Task: estimate the rev-vdW-DF2 on r2SCAN+rVV10 geometries result for single Cu atom on free-standing ML 1T-HfS2 with a top-bottom S vacancy pair at the shortest possible separation (remark: not checked against measurements).
Answer: through-sheet diffusion barrier from where the atom lands 0.81 eV

Q: What does rev-vdW-DF2 on r2SCAN+rVV10 geometries give for single Pd adatom on a free-standing pristine 1H-WSe2 monolayer (remark: not checked against measurements)?
A: The through-sheet diffusion barrier from where the atom lands is 3.73 eV.

Task: estimate the HSE06+rVV10 on r2SCAN+rVV10 geometries result for Ta adatom on a free-standing 1H-MoS2 monolayer containing a single top-layer S vacancy (remark: not checked against measurements; from below, a trap on the path costs more to leave).
Answer: through-layer migration barrier for an atom landing on the upper face, relative to its landing site 3.75 eV and out-of-plane diffusion barrier across the sheet from the bottom side, from the landing site 2.03 eV

Task: estimate the rev-vdW-DF2 on r2SCAN+rVV10 geometries result for one Ni atom on free-standing graphene with a Stone-Wales defect (remark: not checked against measurements).
Answer: through-sheet diffusion barrier from where the atom lands 3.08 eV

Q: What does RPBE on r2SCAN+rVV10 geometries give for free-standing monolayer 1H-MoS2 with one Nb_Mo substitutional defect and one adsorbed Li atom (remark: not checked against measurements)?
A: The through-sheet diffusion barrier from where the atom lands is 5.56 eV.

Q: What does RPBE on r2SCAN+rVV10 geometries give for one potassium atom on an unsupported GaSe monolayer with one selenium vacancy on the upper side (remark: not checked against measurements; may not be converged)?
A: The through-layer migration barrier for an atom landing on the upper face, relative to its landing site is 3.15 eV and the out-of-plane diffusion barrier across the sheet from the bottom side, from the landing site is 3.16 eV.

Task: estimate the HSE06+rVV10 on r2SCAN+rVV10 geometries result for lone rhodium atom on a free-standing one-layer 1H-MoS2 membrane with one vacant S column (two S atoms missing) (remark: not checked against measurements).
Answer: through-sheet diffusion barrier from where the atom lands 2.85 eV

Q: What does rev-vdW-DF2 on r2SCAN+rVV10 geometries give for one Li atom on a free-standing octahedral (1T) HfS2 monolayer missing one S atom from its upper face (remark: not checked against measurements; a trap on the path costs more to leave)?
A: The through-layer migration barrier for an atom landing on the upper face, relative to its landing site is 1.86 eV and the out-of-plane diffusion barrier across the sheet from the bottom side, from the landing site is 2.08 eV.

Task: estimate the rev-vdW-DF2 on r2SCAN+rVV10 geometries result for single Pt atom on free-standing monolayer 1H-WSe2 with one Se of the top layer substituted by O (remark: not checked against measurements).
Answer: through-layer migration barrier for an atom landing on the upper face, relative to its landing site 2.39 eV and out-of-plane diffusion barrier across the sheet from the bottom side, from the landing site 2.59 eV

Q: What does r2SCAN+rVV10 give for single Y atom on unsupported 1H-phase MoS2 monolayer with a Mo vacancy and three of the S atoms bonded to it also missing, cut from the upper face (remark: not checked against measurements; assumes that the spin changes freely; leaving the opening costs more)?
A: The through-layer migration barrier for an atom landing on the upper face, relative to its landing site is 0.69 eV and the out-of-plane diffusion barrier across the sheet from the bottom side, from the landing site is 0.52 eV.

Task: estimate the rev-vdW-DF2 on r2SCAN+rVV10 geometries result for one Zr atom on free-standing monolayer 1H-MoS2 with three empty S columns about one ring (remark: not checked against measurements; assumes that the spin changes freely; leaving the opening costs more).
Answer: through-sheet diffusion barrier from where the atom lands 2.48 eV

Q: What does r2SCAN+rVV10 give for Ni adatom on a free-standing 1H-WS2 monolayer containing a single top-layer S vacancy (remark: not checked against measurements)?
A: The through-layer migration barrier for an atom landing on the upper face, relative to its landing site is 4.75 eV and the out-of-plane diffusion barrier across the sheet from the bottom side, from the landing site is 3.52 eV.

Task: estimate the RPBE on r2SCAN+rVV10 geometries result for Pd adatom on free-standing 1H-MoSe2 monolayer with a MoSe_6 vacancy, one Mo removed with all six nearest Se (remark: not checked against measurements; the empty opening is metastable; leaving the opening costs more).
Answer: through-sheet diffusion barrier from where the atom lands 0.45 eV

Q: What does rev-vdW-DF2 on r2SCAN+rVV10 geometries give for one titanium atom on an unsupported InSe monolayer with one selenium vacancy on the upper side (remark: not checked against measurements; from below, a trap on the path costs more to leave; leaving the opening costs more)?
A: The through-layer migration barrier for an atom landing on the upper face, relative to its landing site is 0.52 eV and the out-of-plane diffusion barrier across the sheet from the bottom side, from the landing site is 0.65 eV.

Task: estimate the HSE06+rVV10 on r2SCAN+rVV10 geometries result for one V atom on a free-standing octahedral (1T) ZrS2 monolayer missing one S atom from its upper face (remark: not checked against measurements; assumes that the spin changes freely).
Answer: through-layer migration barrier for an atom landing on the upper face, relative to its landing site 1.77 eV and out-of-plane diffusion barrier across the sheet from the bottom side, from the landing site 2.09 eV

Task: estimate the r2SCAN+rVV10 result for one Mo atom on free-standing monolayer 1H-MoS2 with Re in place of one Mo (remark: not checked against measurements; a trap on the path costs more to leave; assumes that the spin changes freely).
Answer: through-sheet diffusion barrier from where the atom lands 1.62 eV